Crystal  Space group  System  Method  Remark  Result
monoclinic NbMoPt4Si6  Pm  -  DFT (PBE)  -  density of states N(E) averaged over approximately E_F ± 0.4 eV 0.229 states/eV per atom
cubic SnSTe  F-43m  -  r2SCAN meta-GGA  -  density of states N(E) averaged over approximately E_F ± 0.4 eV 0.262 states/eV per atom
CrTaC2  R-3m  spins ferromagnetic  DFT-LDA  -  density of states N(E) averaged over approximately E_F ± 0.4 eV 0.656 states/eV per atom; electron spin polarization in an energy window around E_F 32.64 %; highest spin moment of any atom 1.129 Bohr magnetons
TiVO4  Pc  +3.38% shear strain between [001] and [010]  DFT (PBEsol)  -  density of states N(E) averaged over approximately E_F ± 0.4 eV 0.374 states/eV per atom; electron spin polarization in an energy window around E_F 81.83 %; highest spin moment of any atom 0.994 Bohr magnetons; E_strained − E_unstrained 5.676 meV/atom; shearing stress 5.361 GPa
hexagonal Mo3ReS8  P-6m2  -1% uniaxial strain along [11-20]  GFN1-xTB (tight binding)  -  density of states N(E) averaged over approximately E_F ± 0.4 eV 0.205 states/eV per atom; E_strained − E_unstrained 0.582 meV/atom; tension-positive uniaxial stress -1.052 GPa
monoclinic Ni8Ge5Si3  Pm  -  DFT-LDA  -  density of states N(E) averaged over approximately E_F ± 0.4 eV 0.316 states/eV per atom
trigonal VTa2C3  P-3m1  -  WC+SOC  -  density of states N(E) averaged over approximately E_F ± 0.4 eV 0.405 states/eV per atom
NiAs-type CrTe  P63/mmc  no spin  DFT-LDA  -  density of states N(E) averaged over approximately E_F ± 0.4 eV 1.143 states/eV per atom
orthorhombic CrFePtNi  Pmm2  +1.5% biaxial strain in the (100) plane, other dimensions held  r2SCAN meta-GGA  -  density of states N(E) averaged over approximately E_F ± 0.4 eV 0.805 states/eV per atom; electron spin polarization in an energy window around E_F -3.28 %; highest spin moment of any atom 3.206 Bohr magnetons; E_strained − E_unstrained 7.243 meV/atom; ⟨σ_∥⟩ (tension positive) 6.023 GPa
monoclinic Hf5ZrN6  P2/m  -1% uniaxial strain along [010]  r2SCAN meta-GGA  -  density of states N(E) averaged over approximately E_F ± 0.4 eV 0.283 states/eV per atom; E_strained − E_unstrained 1.390 meV/atom; tension-positive uniaxial stress -3.719 GPa
trigonal Ti2NbMoS8  P3m1  -  optB88-vdW  -  density of states N(E) averaged over approximately E_F ± 0.4 eV 0.390 states/eV per atom
hexagonal MgIr6Ga6  P6/mmm  on the lattice of MgCo6Ga6  DFT (PBEsol)  -  density of states N(E) averaged over approximately E_F ± 0.4 eV 0.590 states/eV per atom
tetragonal Sr2MnO3Cl  P4/nmm  spins alternating (100) planes  DFT-LDA  doubtful  density of states N(E) averaged over approximately E_F ± 0.4 eV 0.199 states/eV per atom
orthorhombic LiMg14Hf  Amm2  -  r2SCAN meta-GGA  -  density of states N(E) averaged over approximately E_F ± 0.4 eV 0.454 states/eV per atom
TiV4Si3  I4/mcm  +1.5% biaxial strain in the (001) plane  r2SCAN meta-GGA  doubtful: the average over energy may be far from the value at the Fermi level itself, and can even change the other way  density of states N(E) averaged over approximately E_F ± 0.4 eV 0.747 states/eV per atom
orthorhombic WMo2VS8  Pmm2  -  rVV10  -  density of states N(E) averaged over approximately E_F ± 0.4 eV 0.245 states/eV per atom